Computed values

low-density amorphous InGaZnO4 (4.75 g/cm³), O atom (bonded to 3 In and 1 Zn at 2.10 to 2.43 Å), undefected host, quenched structure no. 3 / r²SCAN (remark: such values missed their lab check; a learned potential made the glass) / quadrupole coupling C_Q of ¹⁷O: 2.96 MHz / field-gradient asymmetry η: 0.08